Simulation summary

formula & space group & case & theory & remark & result \\
\hline
K$_{2}$AcLaSe$_{4}$ & P2/m & - & MACE-MPA-0 (machine-learned potential) & - & heat of formation -1.83 eV/atom \\
AuCd$_{2}$InSe$_{4}$ & Cm & - & BEEF-vdW & - & V/N 30.2 Å³/atom \\
SrAlGa$_{4}$ & P6/mmm & - & PET-OMAD-S (machine-learned potential) & - & lowest optical phonon frequency at Γ (imaginary shown as negative) 62.72 1/cm \\
TaWRu4Rh2 & C2/m & - & DFT-PBEsol & - & lowest optical phonon frequency at Γ (imaginary shown as negative) 75.26 1/cm; electron-phonon coupling constant λ 0.483; electron mean free path λ (300 K) 6.547 nm \\
BaAu$_{3}$In & I4mm & - & r2SCAN+SOC & - & heat of formation -0.58 eV/atom \\
Cs$_{2}$SrCaH$_{6}$ & Fm$\bar{3}$m & - & BEEF-vdW & - & m$_{e}$* 0.50 m_0 \\
Sr$_{2}$CoZnO$_{2}$Se$_{2}$ & P3m1 & -1.5% axial strain in the [11$\bar{2}$0] direction & DFT-PBEsol & not the ground state; doubtful: the k-mesh, or the interpolation on it, may be too coarse & largest on-site spin moment 2.107 μ_B \\
Au$_{4}$AgSn$_{3}$ & Pmm2 & - & TM & doubtful: it includes the strain energy of another functional's geometry & heat of formation -0.06 eV/atom \\
Ti$_{2}$Zr$_{3}$WC$_{3}$ & P3m1 & - & DFT (LDA) & - & D(E) averaged from about 0.2 eV below to about 0.2 eV above E$_{F}$ 0.822 states/eV per atom \\
YGaAl$_{2}$N$_{4}$ & Pmm2 & - & DFT-HSE06 & without LO-TO splitting & ω$_{max}$(Γ) 731 1/cm \\
CoTeI & Pmmn & +0.8% axial strain in the [100] direction & DFT-HSE06 & - & D(E) averaged from about 0.2 eV below to about 0.2 eV above E$_{F}$ 0.204 states/eV per atom \\
Au$_{3}$Ag$_{4}$ & Immm & uniaxial ε_[010] = +3.6%, ε$_{⊥}$ = 0 & EAM (force field) & without LO-TO splitting & ω$_{max}$(Γ) 154 1/cm \\
Ca$_{2}$CdP$_{2}$ & P3m1 & - & DFT-r2SCAN & - & m$_{h}$* (harmonic average over directions) 0.419 m_0 \\
TaW2Ru2 & I4/mmm & - & r2SCAN+SOC & - & heat of formation 0.11 eV/atom \\
Ca$_{2}$Pd$_{2}$Ag & Immm & - & PET-OMAD-S (machine-learned potential) & - & V/N 21.2 Å³/atom \\
CrAu$_{2}$ & P6$_{3}$/mmc & - & DFT-r2SCAN & not the ground state & net magnetization 1.44 μ_B/atom \\
CoGaGe & F-43m & - & HISS & without LO-TO splitting & ω$_{max}$(Γ) 242 1/cm \\
Mg$_{2}$GeSe$_{4}$ & I$\bar{4}$2m & - & PBEsol+D3 & doubtful: it relaxed to a cell whose proportions differ from the given one's by over 8% & m$_{h}$* (harmonic average over directions) 0.774 m_0 \\
MoGaO$_{3}$ & P2$_{1}$/m & - & DFT-HSE06 & not the ground state & largest on-site spin moment 1.986 μ_B \\
Tl$_{6}$Si$_{5}$ & R$\bar{3}$c & - & PET-MAD-S 1.6 (machine-learned potential) & - & elastic constant C$_{44}$ 15.84 GPa; Voigt-Reuss-Hill Poisson ratio ν$_{VRH}$ 0.347; v$_{L}$ (polycrystal) 2.907 km/s; aggregate shear-wave velocity V$_{S}$ 1.406 km/s; Debye temperature Θ$_{D}$ from the average sound velocity 158.9 K \\
Mg$_{5}$S$_{3}$SeTe & Imm2 & at 1 GPa & DFT-r2SCAN & - & a-axis lattice constant 4.154 angstrom; length of lattice vector b 4.154 angstrom; cell parameter along the c axis 28.84 angstrom; mass per unit volume 2.831 g cm⁻³; average nearest-neighbor distance 2.497 angstrom; shortest bond length from Te to its first coordination sphere 2.720 angstrom \\
AuCuInGaSe$_{4}$ & I$\bar{4}$ & - & optPBE-vdW & - & V/N 25.9 Å³/atom \\
Rb$_{3}$AgI$_{4}$ & Cmmm & - & DFT-HSE06 & - & calculated lowest direct bandgap 3.780 eV \\
ZrSe$_{2}$ & R$\bar{3}$m & - & r2SCAN+D3(BJ) & - & lowest optical phonon frequency at Γ (imaginary shown as negative) 16.83 1/cm \\